{"compound": "VI2Br", "space_group": "C2/m, #12", "method": "r2SCAN+U+rVV10", "m(V) [μ_B]": 1.95, "m(I) [μ_B]": -0.07, "m(Br) [μ_B]": -0.03}
{"compound": "Fe2CoNi8", "space_group": "C2/m", "method": "r2SCAN meta-GGA", "m(Fe) [μ_B]": 3.06, "m(Co) [μ_B]": 2.09}